First-principles data

We ran DFT-HSE06 on the lanthanum silver gold oxide La2AgAuO4 in P-1 (-1% uniaxial strain along [010]) and found that its calculated smallest direct gap is 2.980 eV, its energy relative to the unstrained cell is 0.549 meV/atom and its uniaxial stress, positive in tension is -0.850 GPa.